DFT results

isolated neutral He–Y diatomic system, lowest potential curve found, separated-atom asymptote set to zero by scalar-relativistic LDA (remark: not checked against measurements) => interaction energy (1.3 Å apart) 6.515 eV, interaction energy (1.4 Å apart) 4.221 eV, interaction energy (1.5 Å apart) 2.703 eV, interaction energy (1.6 Å apart) 1.718 eV, interaction energy (1.8 Å apart) 0.706 eV, interaction energy (2 Å apart) 0.334 eV
aqueous cleavage of the Si-O bond of Si(OH)2-O in the ring Si(OH)2O(SiH2O) (a cluster model of strained SiO2) by water, model with 3 extra explicit waters, reacting associatively in pure water by ωB97M-V/C-PCM//B3LYP-D4 (remark: this method missed its lab check; in ωB97M-V/SMD it lies below a neighboring minimum, so is no barrier from that side) => Gibbs energy of the second transition state relative to the separated reactants (H transfer, 25 °C) 17.0 kJ/mol
dried a-SiO2 with strained, exposed Si atoms and 1.4 free OH groups per nm², C atom (in C5H13AlO; bonded to 3 H and Al; one of 2 alike) of reacted AlMe2(OiPr) (inserted into a surface Si-O bond), surface concentration Γ = 0.69 nm⁻² by PBEsol ΔSCF on r2SCAN+rVV10 geometries (remark: its lab check passed, but had no case like this; one small patch, and a learned potential made the glass; the surface is metastable, as it has a lower form; other products may be lower) => core-level C 1s binding energy (from the vacuum level of the adsorbate-free surface, calibrated to one measured line) 289.06 eV
lone Re atom on a substrate-free pristine 1T-HfS2 single layer, adatom binding site, substrate supercell of 48 atoms by r2SCAN+rVV10 => highest filled level relative to the vacuum (on the atom's side) -5.41 eV, lowest empty level relative to the vacuum (on the atom's side) -5.10 eV
the reaction Ti(NH)Cl2* → Ti(HCl)NCl* on N/Ti-terminated TiN(100) by r2SCAN+rVV10//rev-vdW-DF2 (remark: the same calculation in rev-vdW-DF2 missed its lab check) => activation barrier from the adsorbed reactant 3.15 eV
the aqueous conversion of [Cu(H3SiO4)2(H2O)3] (square pyramidal, doublet, ligand bound by 2 O, protonated at O ×6) to [Cu(H3SiO4)2(H2O)2] (square planar, doublet, ligand bound by 2 O, protonated at O ×6), balanced by liquid water; ligand, in any protonation state: silicate by ωB97M-V/SMD//B3LYP-D4 with 12 explicit outer waters and a learned potential's vibrations (remark: not checked against measurements; unsure by about 10 kJ/mol) => standard Gibbs energy change at 25 °C 20.0 kJ/mol
isolated neutral Be–Te diatomic system, lowest potential curve found, separated-atom asymptote set to zero by scalar-relativistic MP2 (remark: not checked against measurements) => interaction energy (1.5 Å apart) 3.544 eV, interaction energy (1.6 Å apart) 1.039 eV, interaction energy (1.8 Å apart) -1.620 eV, interaction energy (2 Å apart) -2.421 eV
α-Al2O3(0001), hydroxylated, 15.3 bridging OH groups/nm², reaction O-H* + O-MoCl4* → (O)2MoCl3* + HCl (later ligand exchange; following O-H* + MoCl5 → O-MoCl4* + HCl; the grafted Mo is bonded to one O of the surface), slab model with a 1.37 nm² lateral cell by r2SCAN+rVV10 (remark: not checked against measurements; other bonds change too) => reaction energy (to the separated products) 0.56 eV, reaction energy (to the adsorbed products, before desorption) -0.22 eV, desorption energy of the gaseous product 0.78 eV
cyclo[C(C(CH2)(CH3))CHCHC(CH3)CHCH] adsorbate on the (10-15) surface of ruthenium by optB88-vdW//rev-vdW-DF2 (remark: the same calculation in rev-vdW-DF2 missed its lab check) => adsorption energy (negative if bound) -3.84 eV, formation energy (against CH4(g) and H2(g)) 6.01 eV
intermetallic Al8Mo3 in C2/m, No. 12, Mo-rich by 0.2 at.%, β = 101° by r2SCAN + transition-state theory with r2SCAN vibrations (remark: this method missed its lab check on diffusion in compounds; a lower path may exist) => Arrhenius activation energy at 300 °C of the net-transport (not tracer) diffusivity of Al (along c) 2.77 eV, log10 of the net-transport (not tracer) diffusivity of Al in cm²/s at 100 °C (along c) -40.4, log10 of the net-transport (not tracer) diffusivity of Al in cm²/s at 300 °C (along c) -27.3, log10 of the net-transport (not tracer) diffusivity of Al in cm²/s at 400 °C (along c) -23.7, prefactor of the net-transport (not tracer) diffusivity of Al (along c) 0.001 cm²/s, activation volume of the net-transport (not tracer) diffusivity of Al (along c) 0.70 atomic volumes
an O vacancy near the interface of nitrided SiO2 on the polar faces of 4H-SiC, 1.5 Å into the amorphous SiO2 from interface 2, the C face, (000-1), of 4H-SiC against nitrided SiO2, at a site bonded to 2 Si by DFT-HSE06 (remark: one site in one model; a metastable level; this method missed its lab check; includes rebonding) => vertical level above valence band of 4H-SiC (charge +2 to +1) 2.65 eV, relaxation energy after the vertical transition (charge +2 to +1) 1.88 eV, mass-weighted displacement ΔQ between the charge states (+2/+1) 8.3 amu^½ Å
SiH2Cl2* dissociation to SiHCl2* and H* on the Co/Si-terminated CoSi(100) surface at a preadsorbed Co coverage of 20.5 nm⁻², slab area 1.17 × 10⁻¹⁴ cm² per cell by rev-vdW-DF2 (remark: this method missed its lab check on clean surfaces' barriers; it may split as it lands; the saddle is mainly another motion than the bond's breaking; further bonds break past the saddle) => activation barrier from the adsorbed reactant 0.09 eV